First-principles data

compound & symmetry & theory & result \\
\hline
K2BaAm2O7 & I4/mmm & r2SCAN shifted to the HSE06 gap & photon energy at which the direct absorption coefficient reaches 1 μm⁻¹ 2.93 eV; computed absorption onset relative to the band gap 0.04 eV; photon energy at which the direct absorption coefficient reaches 10 μm⁻¹ 3.21 eV; absorption coefficient at 589 nm from direct transitions 0.00 per μm; η$_{max}$ of an ideal 0.5 μm thick solar cell (direct transitions only) 5.0 % \\
V$_{3}$PtN & C2/m & r2SCAN & average V Bader charge 1.00 e; average Pt Bader charge -1.26 e; average N Bader charge -1.73 e \\